Calculated properties

Mn2TaB6 (P6/mmm) was studied in MACE-MPA-0 (machine-learned potential), where its lowest Γ-point phonon frequency excluding acoustic modes (imaginary reported as negative) equals 106.1 cm-1. Within r²SCAN, Hg2La (P6/mmm) (-3% biaxial strain parallel to (0001)) is found to have a lowest Γ-point phonon frequency excluding acoustic modes (imaginary reported as negative) of 40.97 cm-1. Within LDA, SiGe (P3m1) is found to have a lowest Γ-point phonon frequency excluding acoustic modes (imaginary reported as negative) of 59.77 cm-1. Within PBE+D3(BJ), Al4AsSb3 (Amm2) is found to have a lowest Γ-point phonon frequency excluding acoustic modes (imaginary reported as negative) of 49.93 cm-1. Within GGA-PBE, rock-salt scandium monosulfide (Fm-3m) (+4.5% (111) biaxial strain, out-of-plane dimension fixed) is found to have a lowest Γ-point phonon frequency excluding acoustic modes (imaginary reported as negative) of 247.6 cm-1. IrCo4Si10 (C2/m) was studied in MACE-MPA-0 (machine-learned potential), where its lowest Γ-point phonon frequency excluding acoustic modes (imaginary reported as negative) equals 79.78 cm-1. Within SevenNet-l3i5 (machine-learned potential), Ti4CP (I-4m2) is found to have a lowest Γ-point phonon frequency excluding acoustic modes (imaginary reported as negative) of 113.4 cm-1. Within MACE-MPA-0 (machine-learned potential), MnRuCo2Pt2Ni2 (P4/mmm) is found to have a lowest Γ-point phonon frequency excluding acoustic modes (imaginary reported as negative) of 55.66 cm-1.